| crystal | space group | case | functional | remark | ¹⁹⁵Pt isotropic hyperfine constant [MHz] |
|---|---|---|---|---|---|
| HfZrO4 | #7 | Pt incorporated on the Hf sublattice, polar orthorhombic phase, Hf and Zr in alternate (001) planes, charge +1, spin 1/2, about C1 symmetry, nucleus: Pt with 6 O at 1.92 to 2.06 Å, part of the defect, 1.92 Å from the atom with the most spin | DD-PBE0 on HSE06 geometries | transition-metal guests' couplings missed their lab check; much of the isotropic part may be the PAW potential's error; the orbital term is left out, and may be large | -535 |